formula; symmetry; functional; result; lab value
Fe7Ga4Al20 intermetallic; Pm-3, cubic; r2SCAN meta-GGA; "density 4.65 g cm⁻³; signed distance to the hull of all other phases (positive above) 18 meV per atom; cohesive energy 3.92 eV per atom"; -
orthorhombic CaTiO3; Pnma; HSE06, on the structure from r2SCAN, of the electrons alone, at long wavelengths; "optical birefringence from the HSE06 hybrid functional 0.009; index of refraction calculated with HSE06 2.247"; size of the birefringence 0.017 (perovskite, at 589 nm), refractive index 2.38 (perovskite, at 589 nm, mean index)
thallium titanium oxide (Tl2Ti2O7); Fd-3m, cubic; Meep, on r2SCAN; "WGP ER (λ = 248 nm) 22.4 dB; WGP transmittance at 248 nm 45 %"; -
Be2VN3; Cmc21; r2SCANh; net spin moment 0.00 μB per atom; -